Computed values

Calculations on AgHgSI in Pmma with r²SCAN+rVV10 yield an electron density of states mass of 0.30 m_e, an effective density of conduction states at 300 K of 4.2e+18 per cm³, a distance to the next conduction band of 0.64 eV, a hole mass of 1.5 m_e, a hole density of states mass of 4.4 m_e and an effective density of valence states at 300 K of 2.3e+20 per cm³. With r2SCAN meta-GGA, we obtain for CrBON in Pmc2$_{1}$ an electron density of states mass of 5.9 m_e, an effective density of conduction states at 300 K of 3.6e+20 per cm³, a distance to the next conduction band of its spin of 0.00 eV, a hole mass of 2.9 m_e, a hole density of states mass of 12 m_e and an effective density of valence states at 300 K of 1.1e+21 per cm³. With r2SCAN meta-GGA, we obtain for AgCdVO4 in Pnma an electron density of states mass of 0.92 m_e, an effective density of conduction states at 300 K of 2.2e+19 per cm³, a distance to the next conduction band of 0.37 eV, a hole mass of 3.2 m_e, a hole density of states mass of 8.0 m_e and an effective density of valence states at 300 K of 5.7e+20 per cm³. With r²SCAN+U, we obtain for NaMgFeF$_{6}$ (sodium magnesium iron fluoride) in P321 an electron density of states mass of 28 m_e, an effective density of conduction states at 300 K of 3.7e+21 per cm³, a distance to the next conduction band of its spin of 0.00 eV, a distance to the conduction bottom of the other spin of 3.26 eV, a hole mass of 33 m_e and a hole density of states mass of 18 m_e. Calculations on LaYbO3 in Pnma with r2SCAN meta-GGA yield an electron density of states mass of 19 m_e, an effective density of conduction states at 300 K of 2.1e+21 per cm³, a distance to the next conduction band of its spin of 0.00 eV, a distance to the conduction bottom of the other spin of 3.30 eV, a hole mass of 2.3 m_e and a hole density of states mass of 1.4 m_e. Calculations on RbBaBr$_{3}$ (rubidium barium bromide) in Pnma with r²SCAN+rVV10 yield an electron density of states mass of 0.57 m_e, an effective density of conduction states at 300 K of 1.1e+19 per cm³, a distance to the next conduction band of 0.01 eV, a hole mass of 3.2 m_e, a hole density of states mass of 3.0 m_e and an effective density of valence states at 300 K of 1.3e+20 per cm³. With r2SCAN meta-GGA, we obtain for GaCmTeO6 in P-31c an electron density of states mass of 0.44 m_e, an effective density of conduction states at 300 K of 7.3e+18 per cm³, a distance to the next conduction band of its spin of 0.75 eV, a hole mass of 11 m_e, a hole density of states mass of 16 m_e and an effective density of valence states at 300 K of 1.7e+21 per cm³. Calculations on Cu2ZnSiSe4 in I-42m with r2SCAN meta-GGA yield an electron density of states mass of 0.13 m_e, an effective density of conduction states at 300 K of 1.2e+18 per cm³, a distance to the next conduction band of 0.99 eV, a hole mass of 0.72 m_e, a hole density of states mass of 1.4 m_e and an effective density of valence states at 300 K of 4.3e+19 per cm³.